Calculations on the (11-20) surface of InGaAlAs3 (space group P3m1) (8.3 Å film) with HSE06 yield a calculated band gap Eg of 1.82 eV.
With LDA, we obtain for a 2D slab of SnPbO2 (space group P21/m) (1L) a calculated band gap Eg of 2.45 eV.